First-principles data

Within r2SCAN+rVV10, LaPd3Se4 (110) (Pm-3n) (alternate slab termination) is found to have a surface energy of 0.85 J/m².
Within r2SCAN meta-GGA, Ba2RhTaO6 (10-10) (P-3m1) is found to have a surface energy of 0.42 J/m².
The (0001) surface of SrCu2Si (P63/mmc) (another cut) was studied in r2SCAN+rVV10, where its surface energy equals 1.09 J/m².
rhombohedral SmAlO3 (12-32) was studied in r2SCAN meta-GGA, where its surface energy equals 1.72 J/m².
CsIrSn4 (001) (I4/mcm) was studied in DFT (PBE), where its surface energy equals 0.21 J/m².
Pb2Bi2Te5 (0001) (P-3m1) was studied in r2SCAN meta-GGA, where its surface energy equals 0.06 J/m².
Within r2SCAN meta-GGA, the (001) surface of BaPtTl (P4/nmm) is found to have a surface energy of 0.50 J/m².
Within DFT (PBE), Cu (311) is found to have a surface energy of 1.57 J/m². Experimentally, Cu (Fm-3m) has a mean surface energy of 1.67 J/m² (solid-vapour, used for boundary data at 1065 C).
Within r2SCAN+rVV10, Ba2PdAg (111) (Fm-3m) is found to have a surface energy of 0.67 J/m².
Within r2SCAN+rVV10, marcasite-type RuP2 (010) (Pnnm) is found to have a surface energy of 2.00 J/m².
Within r2SCAN+rVV10, Na2TiCl6 (10-12) (P-31m) is found to have a surface energy of 0.16 J/m².
Within DFT (PBE), the (0001) surface of LiAc2Ir3 (R-3m) (another cut) is found to have a surface energy of 1.01 J/m².
Within r2SCAN+rVV10, the (10-13) surface of SrAuBi (P63mc) is found to have a surface energy of 0.79 J/m².
ThCr2Si2-type LaIr2Si2 (103) was studied in r2SCAN meta-GGA, where its surface energy equals 1.56 J/m².
Within r2SCAN+rVV10, the (001) surface of ZrPSe (I4/mmm) is found to have a surface energy of 0.39 J/m².
marcasite-type RuSb2 (010) was studied in DFT (PBE), where its surface energy equals 1.08 J/m².